DFT-PBEsol predicts that Cᵢ× in LaAuAs (lanthanum gold arsenide) [P3m1] (27-atom supercell) has a density of electronic states g(E) within roughly 0.4 eV on either side of the Fermi level of 0.463 states/eV per atom.